Calculated properties

Crystal  Symmetry  System  Functional  Remark  Result
polar orthorhombic (Pca21) ZrO2 with Mg on 3.12% of the cation sites and compensating vacancies on 1.56% of the O sites  -  (111) film at +1% biaxial strain, one quasi-random Zr31MgO63 cell, uniform polarization reversal with oxygen crossing the cation planes, through Pbcm  r²SCAN  not checked against measurements  transition-state energy for polarization switching, relative to the initial polar state 143.8 meV per formula unit; total energy change on polarization reversal with the dopant configuration frozen -0.8 meV per formula unit; spontaneous polarization P_s (half the switched charge along c) 68.9 μC/cm²
[Ru(C₄H₅NO₄)(H₂O)₃]+ (solvent: water)  -  octahedral, doublet, ligand bound by 1 amine N and 2 carboxyl O; ligand, in any protonation state: iminodiacetate  ωB97M-V/SMD//B3LYP-D4 with 12 explicit outer waters  -  total IAO charge on the outer water molecules 0.35 e
gaseous O2  -  partial pressure 10 Pa in 100 Pa of N₂  unimolecular rate theory on PBE0-D3(BJ)  the same calculation in ωB97M-V missed its lab check on main-group rates  log10 of the upper limit to the total single-step unimolecular decomposition rate in s⁻¹ at 100 °C -64.1; log10 of the upper limit to the total single-step unimolecular decomposition rate in s⁻¹ at 200 °C -49.1; log10 of the upper limit to the total single-step unimolecular decomposition rate in s⁻¹ at 300 °C -39.3; log10 of the upper limit to the total single-step unimolecular decomposition rate in s⁻¹ at 400 °C -32.5
amorphous In-Ga-Zn oxide (In:Ga:Zn = 5:1:3)  -  O atom (of a hydroxyl; neighbours In at 2.18 Å (which has 6 O), In at 2.19 Å (6 O), In at 2.27 Å (5 O); H at 0.984 Å; 0.98 Å from the defect) at interstitial H (charge +1; as a hydroxyl; nearest metals In at 2.3 Å, In at 2.5 Å, In at 2.6 Å, Ga at 2.6 Å and In at 3.2 Å), 1 eV broadening, energy scale calibrated to ZnO's measured peak  r2SCAN with half a core hole  not checked against measurements; a learned potential made the glass  O K-edge XAS peak cross-section (1st of 2 peaks) 1.04 Mb; cross section at the 2nd of 2 maxima in the O K-edge NEXAFS 1.15 Mb
CuAu-I ordered In₀.₅Ga₀.₅As  P4̄m2  In antisite on the As site, total magnetic moment 1 μB for q = +1 and 0 μB for q = 0  HSE  such values missed their lab check  reorganisation energy λ for q = +1, starting at the q = 0 equilibrium geometry 0.19 eV; Huang–Rhys factor in charge state +1, starting from the geometry of charge state 0 22; ħΩ (charge +1, +1/0 configuration coordinate) 8 meV; reorganisation energy λ for q = 0, starting at the q = +1 equilibrium geometry 0.23 eV; Huang–Rhys factor in charge state 0, starting from the geometry of charge state +1 25; ħΩ (charge 0, +1/0 configuration coordinate) 9 meV
NiSi  Pnma  Co on Si's site  optB86b-vdW on r2SCAN geometries  not checked against measurements  Co impurity formation energy, referenced to bulk Co and bulk Si 1.81 eV
gaseous IrMe2  -  name: dimethyliridium  ωB97M-V//ωB97X-D3(BJ)  -  weight of Ir-centered 5d orbitals in the vertical-ionization hole orbital 97 %; hole-orbital RMS radius (vertical ionisation) 1.1 Å
wurtzite GaN with Ca on 4.17% of the cation sites and Si on 4.17% of the cation sites  -  stress-free, one quasi-random Ga44Ca2Si2N48 cell  r2SCAN+rVV10  -  effective coordination number (ECN) of N 3.8; mean bond distance of N to its bonded neighbours 1.937 Å
baddeleyite-type hafnium dioxide  -  Fe substituting for Hf, charge 0, spin 2, about C1 symmetry, nucleus: O with 1 Fe at 1.89 Å and 2 Hf at 2.08 to 2.09 Å, 1.89 Å from the atom with the most spin  r2SCAN on HSE06 geometries  the ground state is unsure; in a test radical the isotropic part was over 25% off the all-electron value  isotropic ¹⁷O HFCC -5.65 MHz; A_dip(¹⁷O) (A∥ = A_iso + 2A_dip) 2.66 MHz
acac-covered Ni(111)  -  1.32 nm² cell, acac: acetylacetonate  optB88-vdW//rev-vdW-DF2  not checked against measurements  ΔE_f per adsorbate at θ = 0.8 nm⁻² (ref. CH₄(g), H₂O(g), H₂(g)) 4.07 eV; ΔE_f per adsorbate at θ = 1.5 nm⁻² (ref. CH₄(g), H₂O(g), H₂(g)) 4.10 eV; ΔE_f per adsorbate at θ = 2.3 nm⁻² (ref. CH₄(g), H₂O(g), H₂(g)) 4.16 eV; ΔE_f per adsorbate at θ = 3.0 nm⁻² (ref. CH₄(g), H₂O(g), H₂(g)) 4.32 eV; ΔE_f per adsorbate at θ = 3.8 nm⁻² (ref. CH₄(g), H₂O(g), H₂(g)) 4.61 eV; ΔE_f per adsorbate at θ = 4.5 nm⁻² (ref. CH₄(g), H₂O(g), H₂(g)) 4.85 eV
TiN (100), bare  -  tricarbonyl(trimethylenemethane)ruthenium adsorbed on a full inhibitor layer of butylphosphonic acid (bound by BuPO3H2 → PC4H10O3* + ½ H2; 5.6 per nm²), cell footprint 1.78 nm²  rev-vdW-DF2//r2SCAN+rVV10  not checked against measurements; its electronic state is in doubt  E_ads of the molecule (negative = bound) -0.31 eV
diamond cubic Si  Fd-3m  Se on Si's site next to interstitial F, charge +1, atom: Se with 6 Si at 2.40 to 3.04 Å and 1 F at 2.49 Å, part of the defect  r2SCAN ΔSCF  such values missed their lab check, which had only other elements; one k-point can split like atoms by about 0.3 eV  initial-state Se 3d binding-energy shift with respect to the Se_Si defect with charge 0 -0.08 eV
amorphous Ga₂O₃  -  O atom (bonded to 3 Ga at 1.85 to 1.99 Å) (the higher in coupling of 2 such), defect-free, melt-quenched sample 3  r²SCAN  such values missed their lab check; a learned potential made the glass  ¹⁷O quadrupole coupling C_Q (eQV_zz/h) 4.75 MHz; asymmetry η_Q of the quadrupole coupling tensor 0.46
gas-phase reaction SiHMe(OEt)2 + H2O → SiHMe(OH)(OEt) + EtOH  -  -  transition-state theory on CCSD(T)//PBE0-D3(BJ)  not checked against measurements; the barrier from the reactants' complex may be much higher  base-10 logarithm of the per-molecule reaction rate in s⁻¹ at 200 °C and p(co-reactant) = 100 Pa -9.3; base-10 logarithm of the per-molecule reaction rate in s⁻¹ at 300 °C and p(co-reactant) = 100 Pa -7.4; base-10 logarithm of the per-molecule reaction rate in s⁻¹ at 400 °C and p(co-reactant) = 100 Pa -6.1
amorphous SiO₂ with 4.1 OH/nm²  -  bis(cyclopentadienyl)ruthenium adsorbed on a full inhibitor layer of (dimethylamino)trimethylsilane (bound by SiMe3(NMe2) + H* → SiC3H9* + C2H7N; 2.8 per nm²), less one molecule per cell,, cell footprint 1.45 nm²  r2SCAN+rVV10  one patch of a glass that a learned potential made; the slab has a lower form  smallest separation between an C atom of the molecule and an H atom of an inhibitor 2.65 Å; height of the precursor Ru atom above the topmost heavy atom of the undisturbed layer 1.0 Å; net Bader charge of the adsorbed molecule 0.01 e
vacuum-separated Hf₀.₅Zr₀.₅O₂ (1̄11) slab containing 5 cation layers and constructed from the monoclinic structure (space group P21/c)  -  layer-by-layer Hf/Zr alternation, 2 O-to-NH substitution(s) per surface in a 44 Å² cell  one-shot HSE06 on r2SCAN+rVV10 orbitals and geometries  not checked against measurements; sensitive to the arrangement of H; the k-mesh can miss a band edge  energy from the valence band maximum to the vacuum level (average of both surfaces) 6.19 eV; average electron affinity (EA) of the top and bottom surfaces 1.31 eV; calculated E_gap (counting any surface states) 4.87 eV
the aqueous cleavage of the Si-O bond of Si(OH)3-OSiF3 (a cluster model of SiO2) by acid hydrolysis with H3O⁺  -  3 further explicit waters, etchant at 1 mol/L, associative path  ωB97M-V/SMD//B3LYP-D4  this method missed its lab check; the change with temperature is unreliable; probably too high, as the hydronium must stay beside the bond  overall free-energy barrier ΔG‡ (80 °C, largest climb from the reactants or any earlier minimum) 90.5 kJ/mol; common logarithm of the transition-state theory (TST) rate per bond per second in 1 molar etchant at 80 °C -0.5; overall free-energy barrier ΔG‡ (160 °C, largest climb from the reactants or any earlier minimum) 105.6 kJ/mol; common logarithm of the transition-state theory (TST) rate per bond per second in 1 molar etchant at 160 °C 0.2
the aqueous conversion of [Ni(C4H5NO4)(H2O)3] (octahedral, triplet, ligand bound by 1 amine N and 2 carboxyl O) to [Ni(C4H5NO4)(H2O)4] (octahedral, triplet, ligand bound by 1 amine N and 1 carboxyl O)  -  balanced by liquid water; ligand, in any protonation state: L-aspartate  r2SCAN-D4/SMD//B3LYP-D4 with no outer waters  not checked against measurements  standard ΔG at 25 °C 22.5 kJ/mol
Al(CH₂CHCH₂)Cl adsorbed on IrAl(110) exposing both Al and Ir atoms  -  -  r2SCAN+rVV10//rev-vdW-DF2  the same calculation in rev-vdW-DF2 missed its lab check  ΔE_form (ref. Al(s), CH₄(g), HCl(g), H₂(g)) -0.58 eV
the gas-phase reaction AlCp → Al + Cp  -  -  r2SCAN-D4//PBE0-D3(BJ)  not checked against measurements  molar reaction enthalpy at 298 K 384.3 kJ/mol
dinickel silicide  Pnma  Cl substituting for Ni, Ni 4c site with nearest-neighbor Si at 2.29 Å  r²SCAN  not checked against measurements  formation energy above that of the most favorable Cl site, at the Ni-rich extreme where the formation energy of a native defect falls to zero 2.86 eV; formation energy above that of the most favorable Cl site, at the Si-rich extreme where the formation energy of a native defect falls to zero 0.08 eV; formation energy relative to the most stable Cl site, at the midpoint of the chemical potential range 1.19 eV
bare Ru(0001)  -  reaction Hf(NMe2)4 → C8H23HfN4* + H* (by C-H scission; Hf(NMe2)4 = tetrakis(dimethylamido)hafnium) at a full inhibitor layer of (dimethylamino)trimethylsilane (bound by SiMe3(NMe2) → SiC5H14N* + ½ H2; 1.9 per nm²), less one molecule per cell,, 1.57 nm² cell  r2SCAN+rVV10  not checked against measurements; the inhibitors move aside, over an unknown barrier  reaction energy before product desorption, relative to the separated reactants -3.51 eV
aqueous cleavage of the Hf-O bond of Hf(OH)3-OY(OH)2(H2O) (a cluster model of doped or mixed HfO2) by acid hydrolysis with H3O⁺  -  reactants plus 3 explicit H2O, etchant conc. 1 M, hydrolysis route  PBE0-D3(BJ)/SMD//B3LYP-D4  this method missed its lab check; a structure keeps a stray imaginary mode; includes the metal's uptake of water; the metal may hold too few waters; forms with a further bridge, which can be much lower, were left out  ΔG of the product complex vs. separated reactants (25 °C) -107.6 kJ/mol
4H-SiC  P63mc  N on C's site next to interstitial O, 4H polytype, charge +1, on the C site with 4 Si at 1.88 to 1.90 Å  r²SCAN  -  Si Bader charge (one atom, 1.3 Å from the defect center) 2.88 e; Si Bader charge (one atom, 1.8 Å from the defect center) 2.74 e; C Bader charge (one atom, 2.5 Å from the defect center) -1.49 e; mean Bader charge per atom for 2 Si atoms lying 2.6 Å from the defect center 2.80 e; mean Bader charge per atom for 2 C atoms lying 2.7 Å from the defect center -2.75 e; mean Bader charge per atom for 2 C atoms lying 2.8 Å from the defect center -2.70 e
ordered In₀.₁₂₅Al₀.₈₇₅N  Cm  Cr substituting for Al, chemically ordered alloy, 4b site, 4 N neighbors, mean bond length 1.89 Å  HSE  less sure for a partly filled d or f shell; a charge may not be stable; the host's gap may be too narrow; this method missed its lab check  (2+/+) charge transition level above the VBM 0.25 eV; (2+/+) charge transition level below the CBM 4.30 eV
reaction 2 Co(CH2CHCH2)(CO)3(g) + 1/2 Si2Cl6(g) + 5/2 H2(g) → Co2Si(s) + 3/2 CH3CHCH2(g) + 3/4 C2H4(g) + 6 CO(g) + 3 HCl(g)  -  -  RPBE//rev-vdW-DF2  this method missed its lab check, putting depositions too far uphill  electronic energy change of the reaction, ΔE 4.25 eV; reaction Gibbs energy at 200 °C with all gaseous species at partial pressures of 1 bar -0.45 eV; reaction Gibbs energy at 300 °C with all gaseous species at partial pressures of 1 bar -1.38 eV; reaction Gibbs energy at 400 °C with all gaseous species at partial pressures of 1 bar -2.30 eV
gaseous WO(NH2)⁻  -  anion of: amidooxotungsten  ωB97M-V//ωB97X-D3(BJ)  a ground state's spin is unsure  ground-state multiplicity 3
distorted, bare (100) slab of cubic TaN  -  C atom (bonded to 3 H and N; one of 6 alike) of intact adsorbed HfCp(NMe2)3, coverage = 0.65/nm2  r2SCAN on r2SCAN+rVV10 geometries  the thin slab distorts; the surface is metastable, as it has a lower form; a bond of the surface opens  Bader atomic charge q(C) in the electronic ground state 0.32 e; Bader atomic charge q(C) in the core-hole final state, hole charge counted -0.81 e; increase in the adsorbate's Bader electron population with the core hole (an overestimate of the charge transfer) 0.52; range of initial-state C 1s core-level shifts among like atoms (max − min) 0.43 eV
the gas-phase ion-pair formation e⁻ + PBr → P⁺ + Br⁻ + e⁻  -  -  B2GP-PLYP-D3(BJ)//ωB97X-D3(BJ)  not checked against measurements  thermodynamic threshold (T = 0 K) 9.81 eV
TiN(111) with a monolayer of O occupying the next N sites and an H:O ratio of 1:3 in that layer, versus amorphous HfO₂ with 6.7 OH per nm²  -  initial uptake of MoO2Cl2 after the inhibitor butylphosphonic acid (100 Pa; a layer with a one-molecule gap in each cell wherever it stays), precursor gas at 10 Pa  transition-state theory on optB88-vdW//r2SCAN+rVV10 (no better than guessing on published processes)  r2SCAN+rVV10 missed its lab check on sticking probabilities; first steps on ideal surfaces, not a film's selectivity; one patch of a glass that a learned potential made; the limits are for a further step that takes 1 s or no time; this approach missed its lab check on selectivity; uptake on HfO2 is rough; uptake on oxidised TiN is rough  lower limit of log10 of the uptake rate on oxidized TiN over that on HfO₂ at 250 °C -1.2; lower limit of log10 of the uptake rate on oxidized TiN over that on HfO₂ at 400 °C -1.4; lower limit of log10 of the uptake rate on oxidized TiN over that on HfO₂ at 550 °C -1.2; upper limit of log10 of the uptake rate on oxidized TiN over that on HfO₂ at 250 °C 2.9; upper limit of log10 of the uptake rate on oxidized TiN over that on HfO₂ at 400 °C 3.4; upper limit of log10 of the uptake rate on oxidized TiN over that on HfO₂ at 550 °C 3.7
substitutional Mn on Co sites at the Σ11 (113)[11̄0] STGB in fluorite CoSi₂  -  solute coverage of 1.07 nm⁻²  LDA + Landauer transport  the same calculation in r2SCAN missed its lab check on pure metals' clean boundaries; the functionals differ widely on the added resistance; what a magnetic solute adds depends strongly on the functional; the functionals differ on the solute's moment; may not be converged  solute-induced increase in specific grain boundary resistance 0 fΩ m²; specific resistance 1.86 fΩ m²; 1 − T̄ (T̄ = mean electron transmission probability) 60.2 %; ballistic Landauer conductance per unit area 0.3239 ×10¹⁵ S/m²
Ne–Co pair (neutral atoms, isolated)  -  lowest potential curve found, separated-atom asymptote set to zero  scalar-relativistic r2SCAN  not checked against measurements  energy relative to the separated atoms at R = 0.15 Å 9276.2 eV; energy relative to the separated atoms at R = 0.2 Å 5265.0 eV; energy relative to the separated atoms at R = 0.25 Å 3295.4 eV; energy relative to the separated atoms at R = 0.3 Å 2223.2 eV; energy relative to the separated atoms at R = 0.35 Å 1525.1 eV; energy relative to the separated atoms at R = 0.4 Å 1044.1 eV